compound & system & functional & remark & infrared band strength per cell for out-of-plane polarisation [km/mol] \\
\hline
a-Al$_{2}$O$_{3}$ surface at a coverage of 7.2 OH/nm² & band of the Al-O stretch of OH bonded to Al (mixed with the bend of OH bonded to Al; the 2nd highest in wavenumber of 3 such; one mode per cell), 1.1 nm² supercell & rev-vdW-DF2 & not checked against measurements; one small patch, and a learned potential made the glass & 3.8 \\